1. Sc5As2 (C2/c): r²SCAN N_3d(E_F) of Sc in states/(eV·Sc atom) 0.97, N_4s(E_F) of As in states/(eV·As atom) 0.008, N_4p(E_F) of As in states/(eV·As atom) 0.068
2. Sr2Pd3AuSi4 (P-4m2, #115): r²SCAN N_4d(E_F) of Sr in states/(eV·Sr atom) 0.51, N_4d(E_F) of Pd in states/(eV·Pd atom) 0.37, N_5d(E_F) of Au in states/(eV·Au atom) 0.15, N_3p(E_F) of Si in states/(eV·Si atom) 0.53